First-principles data

| compound | symmetry | case | theory | remark | result |
|---|---|---|---|---|---|
| wurtzite Al0.67Sc0.33N with La on 16.7% of the cation sites | - | (0001) film at +3% biaxial strain, one quasi-random Al24Sc16La8N48 cell, lowest unconstrained path found for polarization reversal in 48 formula units | r2SCAN+rVV10 | - | volume per cation site (at the transition state) 26.77 Å³; c/a ratio (at the transition state) 1.419; calculated band gap (at the transition state) 2.33 eV |
| (21-30) 180° domain wall in wurtzite Ga0.685Sc0.315N | - | an IDB* with a kink every 2½ cells, whose step moves those kinks, one random arrangement of 216 sites | PBEsol on r2SCAN+rVV10 geometries | not checked against measurements | wall energy 230 mJ/m² |
| CsCl-type LuPd | Pm-3m | - | r2SCAN+SOC | not checked against measurements | squared Drude plasma energy 49.6 eV² |
| alpha-quartz SiO2 | P3221 | substitutional Cd on the Si site, in its lowest form at each charge | HSEsol | not checked against measurements | transition level above valence band (-1/-2) 3.05 eV; pressure coefficient of the transition level's height above the valence band (-1/-2) -15 meV/GPa; pressure coefficient of the transition level's depth below the conduction band (-1/-2) 119 meV/GPa |
| amorphous In-Ga-Zn-O (In:Ga:Zn = 1:1:4) | - | O atom (bonded to 1 Ga and 2 Zn; 3.87 Å from the defect) at an O vacancy (charge +2; the missing O was bonded to 4 Zn; nearest metals Zn at 2.0 Å, Zn at 2.1 Å, Zn at 2.2 Å, Zn at 2.8 Å and Zn at 3.3 Å) | r2SCAN meta-GGA | such values missed their lab check; a learned potential made the glass | quadrupole coupling C_Q of ¹⁷O 3.98 MHz; field-gradient asymmetry η 0.21 |
| underdense amorphous InGaZnO4 of density 5.53 g/cm³ | - | O atom (bonded to 2 Ga and 1 Zn at 1.83 to 1.99 Å), defect-free, quenched sample 6 | r2SCAN meta-GGA | such values missed their lab check; a learned potential made the glass | quadrupole coupling C_Q of ¹⁷O 4.67 MHz; field-gradient asymmetry η 0.88 |
| MoOBr3(a) → MoOBr2(a) + Br(a) on the Mo(111) facet | - | - | rev-vdW-DF2 | this method puts whole depositions too far uphill | reaction energy (each species adsorbed separately) -1.80 eV |
| gaseous AlH3(CO)⁻ | - | doublet, anion of: carbonyltrihydridoaluminium | ωB97X-D3(BJ) | - | Hirshfeld charge on the Al atom 0.15 e; Hirshfeld charge on each H atom -0.23 e; Hirshfeld charge on the carbonyl ligand -0.45 e; Hirshfeld spin population on the Al atom 0.14; Hirshfeld spin population on each H atom 0.00; Hirshfeld spin population on the carbonyl ligand 0.83 |
| orthorhombic Rb-Au-Tl compound Rb2Au3Tl | Pmma | r2SCAN structure, axes a < b < c | DFT (PBEsol) | - | ballistic conductance per area (across the (111) plane) 0.0935 ×10¹⁵ S/m² |
| S at the asymmetric 35.4° grain boundary (1 -4 1)/(-11 -4 5) (Σ27) in L12 Al3Sc | - | lowest arrangement found, 1.88 solute atoms per nm² | DFT (PBEsol) | not checked against measurements; the solute changed the boundary's structure; a lower structure may exist | segregation energy from its most stable site in bulk Al3Sc (negative if bound) (mean per solute atom) -3.60 eV |
| gas-phase reaction CuI → Cu + I | - | - | ωB97M(2)//PBE0-D3(BJ) | not checked against measurements | reaction enthalpy at 298 K 276.4 kJ/mol |
| interstitial Al in a-SiN:H with 20 at.% H | - | charge 0, mean over cells' lowest sites | r2SCAN meta-GGA | the glass is a bond-switching model; an electronic state is unsure; charge or spin leaves the guest in some cells; the guest binds to a flaw of the glass in some cells | Bader charge of Al 2.16 e; net spin moment 1 μB |
| Si-N bond breaking by HF(aq) together with H3O⁺(aq) in a cluster model of polysilazane or H-rich silicon nitride (SiH(NH2)2-NHSiH3) | - | 3 further explicit waters, etchant at 1 mol/L, its parts already together, associative path | PBE0-D3(BJ)/SMD//B3LYP-D4 | this method missed its lab check; probably overstates the barrier, as another protonated group would leave first; ωB97M-V's Si-N barriers are far below those from measured etch rates | Gibbs energy barrier at 25 °C (largest rise from the reactants or any minimum reached first) 22.6 kJ/mol; log10 of the Eyring rate per bond in s⁻¹ (25 °C, 1 mol/L of preassociated etchant) 8.8 |
| amorphous Si3N4 surface with 4.3 NH2 nm⁻² and 4.3 NH nm⁻² | - | reaction N-H* + Ru(EtCp)2 → N-Ru(EtCp)* + EtCpH (Ru(EtCp)2 = bis(ethylcyclopentadienyl)ruthenium) at a full inhibitor layer of 2,2,6,6-tetramethyl-3,5-heptanedione (enol) (bound by Hthd + NH2* → C11H19O2* + NH3; 1.7 per nm²), less one molecule per cell,, 1.16 nm² cell, gas at 10 Pa | transition-state theory on r2SCAN+rVV10 | not checked against measurements; its edge-sharing tetrahedra may be unusually reactive; one patch of a glass that a learned potential made; the reference layer relaxed to a lower form; the slab has a lower form; with estimated vibrations | log10 of the reverse rate constant in s⁻¹ (250 °C) 7.8; Arrhenius activation energy of desorption of the gaseous product (250 °C) 1.60 eV; log10 of the prefactor of desorption of the gaseous product in s⁻¹ (250 °C) 18.4; log10 of the rate constant of desorption of the gaseous product in s⁻¹ (250 °C) 2.9 |
| clean (110) surface of tungsten | - | C atom (in C8H23HfN4; bonded to 2 H and N, and to 3 W of the surface) of reacted Hf(NMe2)4 (split into C8H23HfN4 (on W) and H (on W)), coverage 0.88 per nm² | PBEsol ΔSCF on r2SCAN+rVV10 geometries | its lab check passed, but had no case like this; other products may be lower | core-level C 1s binding energy (from the Fermi level, calibrated to one measured line) 285.55 eV |
| Si(100)-(2×1):H,NH2 with one of each on every dimer and all NH2 along the same edge of the row | - | O atom (in CO; bonded to C; accepting an H bond from N) of reacted CO (turned into CH2NO (with NH2 from the slab, on Si)), coverage 0.85 per nm² | HSE06 ΔSCF on r2SCAN+rVV10 geometries | not checked against measurements; other products may be lower; less sure, as electrons probably drifted into a level that the hole pulls down | core-level O 1s binding-energy shift (relative to O bonded to C in gaseous CO) -7.68 eV |
| hydroxylated m-ZrO2(-111) slab carrying 4.5 bridging OH per nm² | - | full inhibitor layer of acetylacetone (enol) (bound by Hacac + OH* → C5H7O2* + H2O), 1.33 nm² cell, 3.0 molecules per nm² | r2SCAN+rVV10 | - | mean length of the O-Zr bonds to the surface 2.23 Å; mean Bader charge of a molecule's largest adsorbed fragment -0.76 e; change in the cell's dipole moment from the uninhibited surface (positive if its positive end points outward) 0.91 e Å |
| amorphous Al2O3 with 7.2 F per nm² | - | surface F atom (bonded to Al; 0.3 Å above the adsorbate-free surface's top heavy atom) beside intact adsorbed EtSH, coverage 0.90 per nm² | r2SCAN+rVV10 | one small patch, and a learned potential made the glass; the surface is metastable, as it has a lower form; a bond of the surface opens | bond length F-Al 1.67 Å |
| the gas-phase reaction WCl5(py) → WCl5 + pyridine | - | py: pyridine | ωB97M(2)//PBE0-D3(BJ) | this method missed its lab check; spin-orbit coupling is treated only roughly | bond dissociation enthalpy at 298 K 131.1 kJ/mol |
| the aqueous cleavage of the Si-O bond of Si(CH2SiH3)(OH)2-OSiH3 (a cluster model of a low-k film or a silane's monolayer) by H3PO4 | - | 3 further explicit waters, etchant at 1 mol/L, associative path | LC-ωPBE-D3(BJ)/SMD//B3LYP-D4 | this method missed its lab check | Gibbs energy barrier at 25 °C (largest rise from the reactants or any minimum reached first) 82.5 kJ/mol; log10 of the Eyring rate per bond in s⁻¹ (25 °C, 1 mol/L of etchant) -1.7 |
| amorphous-phase Ga2O3 | - | O atom (bonded to 3 Ga; 3.27 Å from the defect) (the higher in coupling of 2 such) at interstitial H (charge +1; as a hydroxyl; nearest metals Ga at 2.4 Å, Ga at 2.5 Å, Ga at 2.6 Å, Ga at 2.7 Å and Ga at 3.2 Å) | r2SCAN meta-GGA | such values missed their lab check; a learned potential made the glass | quadrupole coupling C_Q of ¹⁷O 4.85 MHz; field-gradient asymmetry η 0.08 |
| amorphous TiO2 with 4.1 OH per nm² | - | reaction O-H* + SiMe2(NMe2)2 → O-SiMe2(NMe2)* + HNMe2 (SiMe2(NMe2)2 = bis(dimethylamino)dimethylsilane), 1.46 nm² cell, gas at 10 Pa | transition-state theory on r2SCAN+rVV10 | not checked against measurements; one patch of a glass that a learned potential made | Arrhenius activation energy of desorption of the gaseous product (250 °C) 0.52 eV; log10 of the prefactor of desorption of the gaseous product in s⁻¹ (250 °C) 15.9; log10 of the rate constant of desorption of the gaseous product in s⁻¹ (250 °C) 10.8 |
| one lithium atom on an unsupported 1T-SnS2 monolayer with two sulfur vacancies, one on each side, at the closest possible distance | - | - | RPBE on r2SCAN+rVV10 geometries | not checked against measurements | barrier to pass through the sheet from where it lands 1.20 eV |
| B1-phase AlN with Zn occupying 8.33% and Si occupying 8.33% of cation sites | - | stress-free, one quasi-random Al40Zn4Si4N48 cell | r2SCAN+rVV10 | - | volume per cation site 16.55 Å³ |